Calculated properties

CdSn4S2Te3 [I4mm], at 1 GPa
functional: PET-OMAD-S (machine-learned potential)
volume: 26.8 Å³ per atom

bcc tantalum metal, external pressure of 2 GPa
functional: DFT-PBE
lattice constant a: 3.310 Å
density: 16.57 g/cm³
mean distance to the nearest neighbour: 2.867 Å
experiment: Ta (Im-3m) at ambient pressure: density 16.67 g/cm³ (293 K, X-ray); Ta (cubic, Im-3m) at ambient pressure: a = 3.3 Å